{"compound": "MgSbSe2I", "space_group": "C2/m, monoclinic", "system": "+1.6% axial strain along [100] at fixed cross-section", "method": "HSE06", "calculated bandgap [eV]": 1.9}
{"compound": "CuAgHgI4", "space_group": "I-4, tetragonal", "method": "BEEF-vdW", "calculated bandgap [eV]": 0.8}